First-principles data

formula, system, theory, remark, result
the reaction Ni(iPr-dad)2(g) + 12 H2O2(g) → Ni(s) + 12 CO2(g) + 4 HCN(g) + 26 H2(g), "iPr-dad: 1,4-diisopropyl-1,4-diazabutadiene", r2SCAN+rVV10//rev-vdW-DF2, "this method missed its lab check, putting depositions too far uphill", "ZPE-uncorrected reaction energy (electronic energies only) -19.21 eV; free energy of reaction, ΔG_r, at 200 °C and a partial pressure of 1 bar for each gas -42.16 eV; free energy of reaction, ΔG_r, at 300 °C and a partial pressure of 1 bar for each gas -45.81 eV; free energy of reaction, ΔG_r, at 400 °C and a partial pressure of 1 bar for each gas -49.50 eV"
clean Co(0001), "band of the antisymmetric Hf-Cl stretch of Cl bonded to Hf (one mode per cell) at the reacting site after the step HfCl4 → HfCl3* + Cl*, 0.8 nm² cell", r2SCAN+rVV10, such values missed their lab check in r2SCAN+rVV10; the product may have lower forms, band position (harmonic approximation) 351 cm^-1
α-cristobalite SiO2(101) with a single-silanol density of 4.9 nm⁻², "band of the O-H stretch of OH bonded to Hf (the 2nd highest in wavenumber of 3 such; one mode per cell) at the reacting site before the step Hf-O-H* + AlMe3 → Hf-O-AlMe2* + CH4 (earlier: HfCl4 binds at O-H and loses Cl as HCl, then H2O replaces the grafted group's Cl with OH, releasing HCl (three times)), 1.6 nm² cell", PBEsol, such values missed their lab check in r2SCAN+rVV10, band position (harmonic approximation) 3752 cm^-1
amorphous InGaO_x (In/Ga = 1/5), "O atom (bonded to 3 Ga; 2.82 Å from the defect) at an O vacancy (charge +2; the missing O was bonded to 1 In and 2 Ga; nearest metals Ga at 2.2 Å, In at 2.3 Å, Ga at 2.7 Å, Ga at 2.9 Å and Ga at 3.3 Å)", LAK on r2SCAN geometries, such values missed their lab check; a learned potential made the glass, nuclear quadrupole coupling constant C_Q of ¹⁷O 5.58 MHz